* the aqueous equilibrium [Fe(H2O)6]³⁺ + C7H5O2⁻ ⇌ [Fe(C7H5O2)(H2O)5]²⁺ + H2O, ligand, in any protonation state: benzoate: r2SCAN-D4/SMD//B3LYP-D4 with 12 explicit outer waters (remark: the same calculation in ωB97M-V/SMD missed its lab check; the method's mean absolute error on like measurements is 2.9 log units) log10 of the stability constant at 25 °C 7.4
* amorphous ternary oxide containing gallium and zinc in a mole ratio of 1 to 1, Zn atom (bonded to 4 O; 3.77 Å from the defect) at an O vacancy (charge +2; the missing O was bonded to 2 Ga and 2 Zn; nearest metals Ga at 1.9 Å, Zn at 2.2 Å, Zn at 2.3 Å, Ga at 3.3 Å and Zn at 3.6 Å): LAK on r2SCAN geometries (remark: such values missed their lab check; a learned potential made the glass; includes a lasting rearrangement of the glass) ⁶⁷Zn quadrupole coupling constant (C_Q) -29.5 MHz
* clean Cu(100) single-crystal surface, ordered monolayer of the alkyne C12H5F17 (R-C≡CH → RCC* + ½ H2, R = 1H,1H,2H,2H-perfluorodecyl), 1-molecule cell, 3.16 molecules/nm²: rev-vdW-DF2 n(gauche) for the tail bonds 0 per cell, average number of bonds between adsorbate and surface, N_b 6 per molecule, mean d(C_mol–Cu_surf) 2.13 angstrom
* clean (100) surface of TiN, N atom (in C4H13N2Si; bonded to 2 C and Si) of the adsorbed product of the step SiH(NMe2)3 → SiH(NMe2)2* + NMe2*, 0.86 nm⁻² coverage: r2SCAN on r2SCAN+rVV10 geometries (remark: the program warned about the relaxation's electronic state; the product may have lower forms; the hole is probably overscreened in this small cell) q_Bader(N) with the core hole (hole charge included) -1.31 e, Bader electrons gained by the adsorbate upon core-hole creation (overestimates the charge transfer) 0.54